Calculated properties

With G0W0 from r2SCAN, we obtain for Hf3BeN [Cmcm] a hot-electron lifetime at 2 eV (G0W0) of 5.0 fs, a G0W0 electron inelastic scattering length at 2 eV of 1.9 nm, a G0W0 electron inelastic scattering length at 5 eV of 0.6 nm, a G0W0 hole lifetime at 2 eV of 2.8 fs and a G0W0 hole inelastic mean free path at 2 eV of 0.8 nm. With G0W0 from r2SCAN, we obtain for Bi1 Pt1 Y1 [No. 216] (remark: a lower bound) a hot-electron lifetime at 2 eV (G0W0) of 32.9 fs, a G0W0 electron inelastic scattering length at 2 eV of 14.1 nm, a G0W0 hole lifetime at 2 eV of 32.9 fs and a G0W0 hole inelastic mean free path at 2 eV of 13.7 nm.